Calculated properties

r2SCAN with HSE06 band edges + a polaron self-interaction correction predicts that Na on Zn's site in MgZn3Se4 in P-43m (an ordered alloy) (remark: such peaks were too low in GaN; this method missed its lab check on levels) has a free-to-bound emission peak (radiative electron capture, initial q = 0) of 1.78 eV.